According to r2SCAN+D3(BJ)-ATM, Mg3Ir2CuIn3 (P-62m) (remark: doubtful) has an average DOS within approximately ±0.2 eV of the Fermi level of 0.412 states/eV per atom.